DFT results

crystal & space group & system & method & remark & defect formation energy [eV] \\
\hline
AlInPSb & P3m1 & neutral P$_{Al}$ center, pure-element reservoirs, 36-atom supercell & PBEsol & doubtful & 1.74 \\
CoIrTi$_2$ & P4/mmm & neutral Co$_{Ti}$ center, pure-element reservoirs, 32-atom supercell & SevenNet-0 (machine-learned potential) & - & 0.89 \\